Hg3O2I in No. 12 by r2SCAN+D4 → total magnetic moment per atom 0.00 μB per atom
LaK2IO6 in No. 194 by r²SCAN → total magnetic moment per atom 0.00 μB per atom
TaCs2NF4 in No. 99 by r2SCAN+rVV10 → formation energy per atom -2.81 eV per atom
BeAc2O4 in No. 12 by HSE06 → calculated E_gap 5.19 eV
vanadium dioxyfluoride in No. 144 by r2SCAN+U → formation energy per atom -2.48 eV per atom
Ga2Os4VTa in No. 123 by GGA-PBE → crystallographic density Dx 16.14 g/cc, signed distance to the hull of all other phases (positive above) 7 meV/atom, cohesion energy 6.79 eV per atom, density of states at the Fermi level 0.15 per eV per atom
Ca4NaAs3 in No. 1, gap: HSE06, wavelength: 589, thickness: 500 by r2SCAN with independent particles and HSE06's gap → polarization anisotropy of the absorption onset 0.75 eV, abs. coeff. (589 nm) 2.01 per μm, maximum theoretical power conversion efficiency (PCE) of a solar absorber layer 500 nm thick 28.5 %, ε∞ (IPA) 7.49
Cs2HgSn in Cmcm by r²SCAN → signed distance to the hull of all other phases (positive above) -15 meV/atom
Y2Fe2ZnSi3 in Amm2 by r²SCAN → total magnetic moment per atom 0.63 μB per atom
AuAt2Cl in Cm by HSE06 → calculated smallest direct band-gap energy Eg,dir 1.69 eV
BaTlO2Br in No. 63 by HSE06 → cell volume per atom 21.4 A^3/atom
Sc4Ni5Sn4 in P-43m by GGA-PBE → total magnetic moment per atom 0.00 μB per atom
BiPb2SbO6 in No. 148 by r²SCAN → cell volume per atom 15.2 A^3/atom
ZnGaBS4 in I-4 by r2SCANh → cell volume per atom 17.9 A^3/atom
inverse perovskite Ba3PbO in Pm-3m by GGA-PBE → crystallographic density Dx 6.28 g/cc, signed distance to the hull of all other phases (positive above) -45 meV/atom, cohesion energy 3.73 eV per atom, density of states at the Fermi level 0.04 per eV per atom
CuNi2O3 in C2/c by a test of r2SCAN+U's magnetic order (no splitting calculated) → mean AM spin splitting at the HSE06 level 0.000 eV